compound  system  theory  result
gas-phase reaction CoCp(CO)2 + Si(OCH3)(OSiH3)3 → Co(CH3O)(CO)2 + Si(OSiH3)3(cyclo[CHCHCHCHCH])  second reactant: a molecular model of a methoxy group; surface modeled: silica  ωB97X-D3(BJ)  Co–C interatomic distance for the bond that reacts in the first reactant 2.06 Å; BO_Mayer(Co–C) of the reacting bond in reactant 1 2.08; Co partial charge in the first reactant (Hirshfeld scheme) 0.00 e; Si–O bond length (reacting bond, second reactant) 1.62 Å; Si–O Mayer bond order in the second reactant (reacting bond) 1.24; q(Si) (Hirshfeld, reacting atom of reactant 2) 0.6 e
transition structure for formation of CoCl(CO)3 and BCl2CH2CHCH2 via gas-phase ligand exchange of Co(CH2CHCH2)(CO)3 with BCl3  singlet pathway, elementary step 2 of 2  ωB97X-V  Co–C distance (bond broken in the reaction) 2.10 Å; bond order (Mayer) of the Co–C bond broken on going from reactants to products 1.10; B–Cl distance (bond broken in the reaction) 3.74 Å; bond order (Mayer) of the B–Cl bond broken on going from reactants to products 0.03; distance between the Co and Cl atoms that become bonded in the reaction 2.26 Å; MBO of the Co–Cl bond that forms in the reaction 0.88